Simulation summary

Crystal	Space group	Theory	Result
TaPdPtCu	I-4m2	r2SCAN	mean atoms-in-molecules (AIM) charge on Ta 1.60 e; mean atoms-in-molecules (AIM) charge on Pd -0.52 e; mean atoms-in-molecules (AIM) charge on Pt -1.06 e; mean atoms-in-molecules (AIM) charge on Cu -0.02 e
CsTlFe2Cl6	C2/c	r2SCAN+U+rVV10	⟨μ_spin(Fe)⟩ including induced moments 4 μB
CaAuIn	P-62m	r2SCAN	wavelength at the reflectance minimum 740 nm; dip reflectance 62 %
CuTa2O6	P-1	r2SCAN	me* (DOS) 9.3 mₑ; effective conduction band density of states (300 K) 7.1e+20 cm^-3; spacing of the two lowest conduction bands in the spin channel of the CBM 2.07 eV; mh 4.1 mₑ; hole DOS effective mass 7.4 mₑ; valence-band effective DOS at 300 K 5.1e+20 cm^-3